DFT results

HSE12 predicts that a (010)-oriented orthorhombic NiIrY2 surface [#38] (t_film = 11.6 Å) has a calculated electronic band gap of 0.00 eV.
OFR2 gives orthorhombic Pt2Co2LaSi [#65] a N(E) within ~0.4 eV of E_F of 0.844 states/eV per atom, a DOS spin polarization near E_F of -43.66 % and a maximum atom-resolved spin moment of 1.009 Bohr magnetons.